DFT results

Within PBE+D3(BJ), a sheet of CdSnBr6 (on the lattice of ZnSnBr6) is found to have an electron affinity of 4.96 eV. A 2D slab of GeS (at the lattice parameters of SnS) was studied in revPBE, where its electron affinity equals 3.47 eV. Within PBE0@PBE, a 2D slab of Al2InGaTeSe3 (+1% equibiaxial in-plane strain) (remark: doubtful) is found to have an electron affinity of 3.34 eV. A 2D slab of TiSe2 (at the lattice parameters of SnSe2) was studied in PBEsol, where its electron affinity equals 5.42 eV. Within r²SCAN, a 2D slab of Hf3S5Te (+3% equibiaxial in-plane strain) (remark: doubtful) is found to have an electron affinity of 4.84 eV. A 2D slab of ScGe2SbS5 (+0.5% equibiaxial in-plane strain) was studied in SCAN (remark: doubtful), where its electron affinity equals 5.69 eV. A 2D slab of Sb2Br2ClI3 was studied in PBE (remark: doubtful), where its electron affinity equals 4.06 eV. A 2D slab of Cd2SnBr6 (at the lattice parameters of Mg2SnBr6) was studied in PBE, where its electron affinity equals 3.70 eV.